Task: estimate the PBEsol result for Cu substituting for Fe (12-fold site) in Fe2As in P4/nmm (1 in 16).
Answer: density of states within about 0.4 eV of the Fermi energy 0.990 states/eV per atom, spin polarisation in the vicinity of the Fermi level -48.97 %, total magnetization of the cell 22.19 μ_B and largest local magnetic moment (spin contribution) 2.076 μ_B